Calculated properties

formula & space group & case & functional & remark & isotropic hyperfine coupling constant a_iso of ⁴³Ca [MHz] & anisotropic ⁴³Ca hyperfine constant b (A∥ = a + 2b) [MHz] \\
\hline
wurtzite GaN & P6_3mc & Li_i–Ca_Ga, charge +1, spin 1/2, about Cs symmetry, nucleus: Ca with 5 N at 2.17 to 2.88 Å and 1 Li at 2.47 Å, part of the defect, 2.17 Å from the atom with the most spin & PBEsol on HSE06 geometries & the isotropic part lacks core polarization & 0.44 & -6.91 \\